Simulation summary

ScGe₂SbSe₅ (P3m1) was studied in DFT-r2SCAN (remark: doubtful), where its electron effective mass m* equals 0.31 mₑ.
Zr2PbSiO8 (I-4m2) was studied in DFT-PBE, where its electron effective mass m* equals 0.74 mₑ.
Within PBE+D3(BJ), SnPtS₂Se₂ (P2/m) (remark: doubtful: the gap is so narrow that the bands may be inverted) is found to have an electron effective mass m* of 0.61 mₑ.
ordered Ge₀.₅Si₀.₅O₂ (C2) was studied in PW91, where its electron effective mass m* equals 0.63 mₑ.
BiSb₃S₆ (Cm) was studied in r2SCAN+D3(BJ), where its electron effective mass m* equals 0.31 mₑ.
Within DFT-PBEsol, K2ZnCdO3 (P21) is found to have an electron effective mass m* of 0.21 mₑ.
ordered BeBr₁.₅Cl₀.₅ (Cm) was studied in rev-vdW-DF2, where its electron effective mass m* equals 0.35 mₑ.
Within DFT (LDA), ordered Ge₀.₅Si₁.₅CN₄ (Pm) is found to have an electron effective mass m* of 0.55 mₑ.
Within rev-vdW-DF2, In₂GaAl₃P₆ (Cm) (remark: doubtful) is found to have an electron effective mass m* of 0.33 mₑ.
Within PBE+D3(BJ), ordered GaTe₀.₅Se₀.₅ (P6₃mc) is found to have an electron effective mass m* of 0.09 mₑ.
Within DFT-r2SCAN, ordered PbTe₀.₁₂₅S₀.₁₂₅Se₀.₇₅ (P2/m) (remark: doubtful) is found to have an electron effective mass m* of 0.16 mₑ.
Within PBE+D3(BJ), MgGeO2 (P21/m) (remark: doubtful) is found to have an electron effective mass m* of 0.83 mₑ.
Within DFT-r2SCAN, ordered Mg₁.₅Zn₁.₅Al₂N₄ (C2) is found to have an electron effective mass m* of 0.24 mₑ.
Within PBE+D3(BJ), Cu₂WS₂Se₂ (Cmm2) is found to have an electron effective mass m* of 0.95 mₑ.
Within DFT-PBEsol, BaSrZrSnO₆ (Pmmm) is found to have an electron effective mass m* of 0.40 mₑ.
Within DFT-PBE, Ag₈SO₃ (F4̄3m) is found to have an electron effective mass m* of 0.42 mₑ.
Mg₃ZnCd₂Te₆ (P31m) was studied in TPSS, where its electron effective mass m* equals 0.13 mₑ.
Within DFT-PBE, SiCO₄ (C222₁) is found to have an electron effective mass m* of 0.64 mₑ.
InGa₂N₃ (Cmc2₁) was studied in DFT-PBEsol, where its electron effective mass m* equals 0.11 mₑ.
WMo3O12 (Cm) was studied in DFT-r2SCAN (remark: doubtful), where its electron effective mass m* equals 0.87 mₑ.
InBr₃ (C2/m) was studied in r2SCAN+D3(BJ), where its electron effective mass m* equals 0.40 mₑ.
Within rev-vdW-DF2, ordered Sn₀.₅Ge₀.₅S₀.₇₅Te₀.₂₅ (Pm) is found to have an electron effective mass m* of 0.38 mₑ.
Ti2SiGeO8 (Immm) was studied in DFT-r2SCAN, where its electron effective mass m* equals 0.75 mₑ.
Within DFT (LDA), ordered K₀.₇₅Li₀.₂₅NbO₃ (R3m) is found to have an electron effective mass m* of 0.74 mₑ.
Within DFT-r2SCAN, ordered Sn₀.₅Ge₀.₅TiO₄ (P3) (remark: doubtful) is found to have an electron effective mass m* of 1.71 mₑ.
Within DFT-PBE, ordered Mg₀.₅Cd₀.₂₅Zn₀.₂₅O (P4mm) is found to have an electron effective mass m* of 0.25 mₑ.
BiSbSe₂Te (C2/m) was studied in vdW-DF-cx (remark: doubtful: the gap is so narrow that the bands may be inverted), where its electron effective mass m* equals 0.11 mₑ.
Mg₂AsI (R3m) was studied in PBE+D3(BJ), where its electron effective mass m* equals 0.14 mₑ.
GaAl₅AsP₅ (Pmm2) was studied in DFT-PBEsol, where its electron effective mass m* equals 0.31 mₑ.
ordered W₀.₂₅Mo₀.₇₅S₁.₂₅Se₀.₇₅ (Pm) was studied in LAK, where its electron effective mass m* equals 0.70 mₑ.
When SnO2 (P42/mnm) is measured, the electron mass is 0.3 m_e (density-of-states). pyrite-type SnO₂ was studied in DFT-PBE, where its electron effective mass m* equals 0.11 mₑ.
Within DFT-PBE, a 2D sheet of CdTeMoO₆ (P4̄2₁m) (layer count 2) is found to have an electron effective mass m* of 1.10 mₑ.